Relaxed structures from a DFT study of IrF6 adsorbed on Ir(111) precovered with 7.8 O per nm²

They can include metastable forms and reference structures, such as a clean host or a free molecule. Learned potentials proposed many of the starting structures, and made any amorphous part.

A slab (F6Ir97O8, net moment 1.4 μB), relaxed in rev-vdW-DF2 with the first 64 atoms held:
111
Lattice="10.9144 0 0 -5.4572 9.4522 0 0 0 27.5" pbc="T T F"
Ir 1.364 0.788 6
Ir 4.093 0.788 6
Ir 6.822 0.788 6
Ir 9.55 0.788 6
Ir 0 3.151 6
Ir 2.729 3.151 6
Ir 5.457 3.151 6
Ir 8.186 3.151 6
Ir -1.364 5.514 6
Ir 1.364 5.514 6
Ir 4.093 5.514 6
Ir 6.822 5.514 6
Ir -2.729 7.877 6
Ir 0 7.877 6
Ir 2.729 7.877 6
Ir 5.457 7.877 6
Ir 0 0 8.228
Ir 2.729 0 8.228
Ir 5.457 0 8.228
Ir 8.186 0 8.228
Ir -1.364 2.363 8.228
Ir 1.364 2.363 8.228
Ir 4.093 2.363 8.228
Ir 6.822 2.363 8.228
Ir -2.729 4.726 8.228
Ir 0 4.726 8.228
Ir 2.729 4.726 8.228
Ir 5.457 4.726 8.228
Ir -4.093 7.089 8.228
Ir -1.364 7.089 8.228
Ir 1.364 7.089 8.228
Ir 4.093 7.089 8.228
Ir 0 1.575 10.456
Ir 2.729 1.575 10.456
Ir 5.457 1.575 10.456
Ir 8.186 1.575 10.456
Ir -1.364 3.938 10.456
Ir 1.364 3.938 10.456
Ir 4.093 3.938 10.456
Ir 6.822 3.938 10.456
Ir -2.729 6.301 10.456
Ir 0 6.301 10.456
Ir 2.729 6.301 10.456
Ir 5.457 6.301 10.456
Ir -4.093 8.665 10.456
Ir -1.364 8.665 10.456
Ir 1.364 8.665 10.456
Ir 4.093 8.665 10.456
Ir 1.364 0.788 12.684
Ir 4.093 0.788 12.684
Ir 6.822 0.788 12.684
Ir 9.55 0.788 12.684
Ir 0 3.151 12.684
Ir 2.729 3.151 12.684
Ir 5.457 3.151 12.684
Ir 8.186 3.151 12.684
Ir -1.364 5.514 12.684
Ir 1.364 5.514 12.684
Ir 4.093 5.514 12.684
Ir 6.822 5.514 12.684
Ir -2.729 7.877 12.684
Ir 0 7.877 12.684
Ir 2.729 7.877 12.684
Ir 5.457 7.877 12.684
Ir 2.735 4.727 14.848
Ir 2.722 -0.001 14.935
Ir 8.194 0.001 14.926
Ir 4.089 2.346 14.902
Ir -1.347 2.374 14.913
Ir 1.352 2.372 14.916
Ir 6.832 2.363 14.926
Ir -2.728 4.729 14.856
Ir 0.002 4.704 14.912
Ir 5.462 4.721 14.919
Ir -4.074 7.099 14.918
Ir -1.364 7.077 14.935
Ir 1.349 7.088 14.903
Ir 4.097 7.086 14.921
Ir 0 9.448 14.907
Ir -5.454 9.451 14.853
Ir 8.154 1.541 17.131
Ir 2.78 1.566 17.147
Ir 5.462 1.556 17.091
Ir 4.115 3.926 17.092
Ir 0.022 6.343 17.147
Ir 2.734 6.311 17.088
Ir -1.355 8.662 17.103
Ir 1.357 8.661 17.094
Ir 0.018 1.617 17.215
Ir -1.309 3.919 17.223
Ir 1.366 3.929 17.213
Ir 6.778 3.898 17.163
Ir 5.365 6.236 17.154
Ir -2.712 6.329 17.184
Ir -4.057 8.648 17.185
Ir 4.052 8.618 17.166
O 9.502 0.745 18.423
O 8.14 3.108 18.427
O 2.845 3.164 18.445
O 6.777 5.503 18.412
O 1.436 5.598 18.444
O 5.439 7.821 18.419
O 1.432 0.776 18.451
O -1.329 5.561 18.456
F 5.465 1.618 19.241
F 1.415 8.633 19.244
F -1.389 8.639 19.253
Ir 5.475 0.001 20.424
F 4.126 0.786 21.465
F 6.834 0.786 21.452
F 0.023 7.893 21.466

A slab (F6Ir97O8), relaxed in rev-vdW-DF2 with the first 64 atoms held:
111
Lattice="10.9144 0 0 -5.4572 9.4522 0 0 0 27.5" pbc="T T F"
Ir 1.364 0.788 6
Ir 4.093 0.788 6
Ir 6.822 0.788 6
Ir 9.55 0.788 6
Ir 0 3.151 6
Ir 2.729 3.151 6
Ir 5.457 3.151 6
Ir 8.186 3.151 6
Ir -1.364 5.514 6
Ir 1.364 5.514 6
Ir 4.093 5.514 6
Ir 6.822 5.514 6
Ir -2.729 7.877 6
Ir 0 7.877 6
Ir 2.729 7.877 6
Ir 5.457 7.877 6
Ir 0 0 8.228
Ir 2.729 0 8.228
Ir 5.457 0 8.228
Ir 8.186 0 8.228
Ir -1.364 2.363 8.228
Ir 1.364 2.363 8.228
Ir 4.093 2.363 8.228
Ir 6.822 2.363 8.228
Ir -2.729 4.726 8.228
Ir 0 4.726 8.228
Ir 2.729 4.726 8.228
Ir 5.457 4.726 8.228
Ir -4.093 7.089 8.228
Ir -1.364 7.089 8.228
Ir 1.364 7.089 8.228
Ir 4.093 7.089 8.228
Ir 0 1.575 10.456
Ir 2.729 1.575 10.456
Ir 5.457 1.575 10.456
Ir 8.186 1.575 10.456
Ir -1.364 3.938 10.456
Ir 1.364 3.938 10.456
Ir 4.093 3.938 10.456
Ir 6.822 3.938 10.456
Ir -2.729 6.301 10.456
Ir 0 6.301 10.456
Ir 2.729 6.301 10.456
Ir 5.457 6.301 10.456
Ir -4.093 8.665 10.456
Ir -1.364 8.665 10.456
Ir 1.364 8.665 10.456
Ir 4.093 8.665 10.456
Ir 1.364 0.788 12.684
Ir 4.093 0.788 12.684
Ir 6.822 0.788 12.684
Ir 9.55 0.788 12.684
Ir 0 3.151 12.684
Ir 2.729 3.151 12.684
Ir 5.457 3.151 12.684
Ir 8.186 3.151 12.684
Ir -1.364 5.514 12.684
Ir 1.364 5.514 12.684
Ir 4.093 5.514 12.684
Ir 6.822 5.514 12.684
Ir -2.729 7.877 12.684
Ir 0 7.877 12.684
Ir 2.729 7.877 12.684
Ir 5.457 7.877 12.684
Ir 10.902 0.006 14.925
Ir 9.554 2.349 14.905
Ir 1.373 2.366 14.917
Ir 4.079 2.372 14.9
Ir 6.815 2.356 14.911
Ir -2.71 4.706 14.898
Ir -0.005 4.745 14.89
Ir 2.73 4.73 14.942
Ir 5.47 4.743 14.886
Ir -4.075 7.096 14.893
Ir 1.361 7.092 14.855
Ir 4.08 7.088 14.891
Ir -2.724 9.431 14.915
Ir 0.018 9.443 14.884
Ir 8.186 0.008 14.982
Ir -1.362 7.088 14.959
Ir 5.464 1.602 17.067
Ir -1.381 3.945 17.091
Ir 4.146 3.965 17.087
Ir 6.809 3.952 17.086
Ir -2.739 6.232 17.099
Ir 5.482 6.263 17.052
Ir 0.061 1.613 17.18
Ir 2.785 1.631 17.154
Ir 8.035 1.646 17.206
Ir 1.406 3.931 17.173
Ir -0.051 6.281 17.206
Ir 2.747 6.252 17.189
Ir -4.028 8.581 17.169
Ir -1.387 8.641 17.182
Ir 4.099 8.563 17.203
Ir 1.35 8.682 17.202
O 9.51 0.816 18.283
O 1.456 0.748 18.423
O 4.168 0.871 18.431
O -0.058 3.223 18.438
O 1.37 5.474 18.45
O 5.54 7.718 18.45
O 2.715 7.823 18.466
O -0.04 7.882 18.474
F 4.63 4.019 19.099
F -3.08 5.811 19.1
F 7.608 2.244 19.198
Ir 6.697 4.067 19.751
F 5.919 5.527 20.646
F 5.842 2.772 20.807
F 8.287 4.058 20.753

A slab (F6Ir97O8, net moment 1.4 μB), relaxed in rev-vdW-DF2 with the first 64 atoms held:
111
Lattice="10.9144 0 0 -5.4572 9.4522 0 0 0 27.5" pbc="T T F"
Ir 1.364 0.788 6
Ir 4.093 0.788 6
Ir 6.822 0.788 6
Ir 9.55 0.788 6
Ir 0 3.151 6
Ir 2.729 3.151 6
Ir 5.457 3.151 6
Ir 8.186 3.151 6
Ir -1.364 5.514 6
Ir 1.364 5.514 6
Ir 4.093 5.514 6
Ir 6.822 5.514 6
Ir -2.729 7.877 6
Ir 0 7.877 6
Ir 2.729 7.877 6
Ir 5.457 7.877 6
Ir 0 0 8.228
Ir 2.729 0 8.228
Ir 5.457 0 8.228
Ir 8.186 0 8.228
Ir -1.364 2.363 8.228
Ir 1.364 2.363 8.228
Ir 4.093 2.363 8.228
Ir 6.822 2.363 8.228
Ir -2.729 4.726 8.228
Ir 0 4.726 8.228
Ir 2.729 4.726 8.228
Ir 5.457 4.726 8.228
Ir -4.093 7.089 8.228
Ir -1.364 7.089 8.228
Ir 1.364 7.089 8.228
Ir 4.093 7.089 8.228
Ir 0 1.575 10.456
Ir 2.729 1.575 10.456
Ir 5.457 1.575 10.456
Ir 8.186 1.575 10.456
Ir -1.364 3.938 10.456
Ir 1.364 3.938 10.456
Ir 4.093 3.938 10.456
Ir 6.822 3.938 10.456
Ir -2.729 6.301 10.456
Ir 0 6.301 10.456
Ir 2.729 6.301 10.456
Ir 5.457 6.301 10.456
Ir -4.093 8.665 10.456
Ir -1.364 8.665 10.456
Ir 1.364 8.665 10.456
Ir 4.093 8.665 10.456
Ir 1.364 0.788 12.684
Ir 4.093 0.788 12.684
Ir 6.822 0.788 12.684
Ir 9.55 0.788 12.684
Ir 0 3.151 12.684
Ir 2.729 3.151 12.684
Ir 5.457 3.151 12.684
Ir 8.186 3.151 12.684
Ir -1.364 5.514 12.684
Ir 1.364 5.514 12.684
Ir 4.093 5.514 12.684
Ir 6.822 5.514 12.684
Ir -2.729 7.877 12.684
Ir 0 7.877 12.684
Ir 2.729 7.877 12.684
Ir 5.457 7.877 12.684
Ir 0.001 0.01 14.887
Ir 2.74 0.013 14.902
Ir 5.456 0 14.911
Ir 8.179 0.01 14.902
Ir 6.825 2.349 14.905
Ir -1.349 2.371 14.912
Ir 1.355 2.366 14.915
Ir 4.088 2.367 14.929
Ir -2.72 4.722 14.891
Ir -0.002 4.712 14.914
Ir 2.718 4.718 14.89
Ir 5.457 4.708 14.906
Ir -4.085 7.09 14.89
Ir -1.345 7.088 14.907
Ir 1.368 7.077 14.928
Ir 4.083 7.096 14.908
Ir 2.783 1.523 17.149
Ir 5.456 1.566 17.102
Ir 6.807 3.93 17.084
Ir 5.526 6.337 17.081
Ir -2.785 6.356 17.104
Ir -0.001 6.372 17.15
Ir -4.07 8.577 17.105
Ir 4.08 8.64 17.082
Ir -1.352 8.664 17.091
Ir 1.357 8.667 17.103
Ir 8.12 1.528 17.161
Ir 4.187 3.938 17.167
Ir 2.773 6.374 17.167
Ir -0.012 1.524 17.265
Ir -1.4 3.943 17.27
Ir 1.382 3.943 17.261
O 1.451 0.611 18.431
O 2.862 3.096 18.436
O 1.388 5.642 18.445
O 4.221 5.583 18.422
O -1.456 5.668 18.428
O 9.458 0.642 18.463
O -0.004 3.137 18.505
O 8.025 3.131 18.463
F 5.462 1.618 19.25
F -1.407 8.633 19.239
F 1.408 8.641 19.251
Ir -0.006 9.444 20.42
F 4.09 0.771 21.45
F 6.799 0.772 21.467
F -0.011 7.878 21.453

A slab (F6Ir97O8, net moment 1.4 μB), relaxed in rev-vdW-DF2 with the first 64 atoms held:
111
Lattice="10.9144 0 0 -5.4572 9.4522 0 0 0 27.5" pbc="T T F"
Ir 1.364 0.788 6
Ir 4.093 0.788 6
Ir 6.822 0.788 6
Ir 9.55 0.788 6
Ir 0 3.151 6
Ir 2.729 3.151 6
Ir 5.457 3.151 6
Ir 8.186 3.151 6
Ir -1.364 5.514 6
Ir 1.364 5.514 6
Ir 4.093 5.514 6
Ir 6.822 5.514 6
Ir -2.729 7.877 6
Ir 0 7.877 6
Ir 2.729 7.877 6
Ir 5.457 7.877 6
Ir 0 0 8.228
Ir 2.729 0 8.228
Ir 5.457 0 8.228
Ir 8.186 0 8.228
Ir -1.364 2.363 8.228
Ir 1.364 2.363 8.228
Ir 4.093 2.363 8.228
Ir 6.822 2.363 8.228
Ir -2.729 4.726 8.228
Ir 0 4.726 8.228
Ir 2.729 4.726 8.228
Ir 5.457 4.726 8.228
Ir -4.093 7.089 8.228
Ir -1.364 7.089 8.228
Ir 1.364 7.089 8.228
Ir 4.093 7.089 8.228
Ir 0 1.575 10.456
Ir 2.729 1.575 10.456
Ir 5.457 1.575 10.456
Ir 8.186 1.575 10.456
Ir -1.364 3.938 10.456
Ir 1.364 3.938 10.456
Ir 4.093 3.938 10.456
Ir 6.822 3.938 10.456
Ir -2.729 6.301 10.456
Ir 0 6.301 10.456
Ir 2.729 6.301 10.456
Ir 5.457 6.301 10.456
Ir -4.093 8.665 10.456
Ir -1.364 8.665 10.456
Ir 1.364 8.665 10.456
Ir 4.093 8.665 10.456
Ir 1.364 0.788 12.684
Ir 4.093 0.788 12.684
Ir 6.822 0.788 12.684
Ir 9.55 0.788 12.684
Ir 0 3.151 12.684
Ir 2.729 3.151 12.684
Ir 5.457 3.151 12.684
Ir 8.186 3.151 12.684
Ir -1.364 5.514 12.684
Ir 1.364 5.514 12.684
Ir 4.093 5.514 12.684
Ir 6.822 5.514 12.684
Ir -2.729 7.877 12.684
Ir 0 7.877 12.684
Ir 2.729 7.877 12.684
Ir 5.457 7.877 12.684
Ir 2.729 0.012 14.912
Ir 8.183 0.007 14.897
Ir -1.346 2.373 14.917
Ir 1.35 2.37 14.918
Ir 4.086 2.369 14.935
Ir 6.825 2.351 14.895
Ir -2.727 4.735 14.876
Ir 0 4.703 14.91
Ir 2.733 4.725 14.855
Ir 5.457 4.716 14.927
Ir -4.085 7.091 14.889
Ir -1.347 7.072 14.914
Ir 1.37 7.074 14.937
Ir 4.089 7.087 14.929
Ir -5.449 9.446 14.87
Ir -0.003 9.449 14.907
Ir 2.753 1.54 17.143
Ir 8.145 1.541 17.148
Ir 5.456 1.566 17.101
Ir 6.826 3.898 17.081
Ir 0.003 6.332 17.14
Ir 5.52 6.331 17.138
Ir -1.32 8.676 17.083
Ir 1.364 8.662 17.103
Ir 4.067 8.666 17.082
Ir -0.01 1.593 17.212
Ir -1.341 3.902 17.222
Ir 1.338 3.915 17.216
Ir 4.157 3.931 17.187
Ir -2.749 6.336 17.152
Ir 2.759 6.348 17.186
Ir -4.065 8.615 17.155
O 1.4 0.726 18.437
O 9.503 0.694 18.448
O 2.798 3.107 18.433
O 4.17 5.547 18.436
O -1.383 5.563 18.433
O 1.369 5.576 18.441
O 8.094 3.14 18.451
O 6.818 7.083 18.534
F -1.41 8.625 19.225
F 5.467 1.611 19.252
F 1.409 8.634 19.252
Ir -0.011 9.434 20.418
F 4.079 0.758 21.444
F -0.022 7.863 21.445
F 6.789 0.758 21.474

A slab (F6Ir97O8, net moment 1.4 μB), relaxed in rev-vdW-DF2 with the first 64 atoms held:
111
Lattice="10.9144 0 0 -5.4572 9.4522 0 0 0 27.5" pbc="T T F"
Ir 1.364 0.788 6
Ir 4.093 0.788 6
Ir 6.822 0.788 6
Ir 9.55 0.788 6
Ir 0 3.151 6
Ir 2.729 3.151 6
Ir 5.457 3.151 6
Ir 8.186 3.151 6
Ir -1.364 5.514 6
Ir 1.364 5.514 6
Ir 4.093 5.514 6
Ir 6.822 5.514 6
Ir -2.729 7.877 6
Ir 0 7.877 6
Ir 2.729 7.877 6
Ir 5.457 7.877 6
Ir 0 0 8.228
Ir 2.729 0 8.228
Ir 5.457 0 8.228
Ir 8.186 0 8.228
Ir -1.364 2.363 8.228
Ir 1.364 2.363 8.228
Ir 4.093 2.363 8.228
Ir 6.822 2.363 8.228
Ir -2.729 4.726 8.228
Ir 0 4.726 8.228
Ir 2.729 4.726 8.228
Ir 5.457 4.726 8.228
Ir -4.093 7.089 8.228
Ir -1.364 7.089 8.228
Ir 1.364 7.089 8.228
Ir 4.093 7.089 8.228
Ir 0 1.575 10.456
Ir 2.729 1.575 10.456
Ir 5.457 1.575 10.456
Ir 8.186 1.575 10.456
Ir -1.364 3.938 10.456
Ir 1.364 3.938 10.456
Ir 4.093 3.938 10.456
Ir 6.822 3.938 10.456
Ir -2.729 6.301 10.456
Ir 0 6.301 10.456
Ir 2.729 6.301 10.456
Ir 5.457 6.301 10.456
Ir -4.093 8.665 10.456
Ir -1.364 8.665 10.456
Ir 1.364 8.665 10.456
Ir 4.093 8.665 10.456
Ir 1.364 0.788 12.684
Ir 4.093 0.788 12.684
Ir 6.822 0.788 12.684
Ir 9.55 0.788 12.684
Ir 0 3.151 12.684
Ir 2.729 3.151 12.684
Ir 5.457 3.151 12.684
Ir 8.186 3.151 12.684
Ir -1.364 5.514 12.684
Ir 1.364 5.514 12.684
Ir 4.093 5.514 12.684
Ir 6.822 5.514 12.684
Ir -2.729 7.877 12.684
Ir 0 7.877 12.684
Ir 2.729 7.877 12.684
Ir 5.457 7.877 12.684
Ir -1.362 7.081 14.848
Ir 8.187 0.005 14.941
Ir 9.546 2.348 14.907
Ir 1.365 2.358 14.91
Ir 4.099 2.367 14.931
Ir 6.823 2.364 14.854
Ir 0.006 4.722 14.914
Ir 2.74 4.729 14.925
Ir 5.477 4.735 14.913
Ir 8.176 4.737 14.909
Ir 1.38 7.092 14.917
Ir 4.091 7.093 14.854
Ir 6.805 7.077 14.888
Ir -2.728 9.442 14.929
Ir 0 9.448 14.935
Ir 5.458 9.447 14.932
Ir 0.016 1.589 17.097
Ir 2.729 1.583 17.097
Ir 1.331 3.944 17.085
Ir 4.06 3.913 17.14
Ir -1.331 3.992 17.094
Ir -0.025 6.224 17.118
Ir -2.731 6.289 17.126
Ir 5.433 1.574 17.166
Ir 8.25 1.608 17.188
Ir 6.875 4.014 17.215
Ir 2.72 6.252 17.168
Ir 5.493 6.283 17.218
Ir 1.361 8.65 17.186
Ir -4.071 8.703 17.156
Ir -1.383 8.666 17.164
Ir 4.136 8.717 17.177
O 6.827 0.816 18.427
O 5.437 3.151 18.422
O -2.728 7.844 18.44
O -0.032 7.76 18.412
O 2.752 7.86 18.409
O 8.318 3.208 18.462
O 4.054 5.455 18.452
O 5.491 7.933 18.452
F -0.037 1.584 19.248
F 2.769 1.553 19.249
F 1.388 3.987 19.253
Ir 1.374 2.372 20.429
F 1.361 0.805 21.463
F 2.734 3.138 21.471
F 0.027 3.164 21.47
